According to DFT-r2SCAN, an O atom (bonded to 2 In and 2 Zn at 2.00 to 2.21 Å) in amorphous InGaZnO₄ generated with a cooling rate of 3 K/ps (defect-free, melt-quenched sample 3) (remark: such values missed their lab check; a learned potential made the glass) has a quadrupole coupling C_Q of ¹⁷O of 3.04 MHz and a field-gradient asymmetry η of 0.41.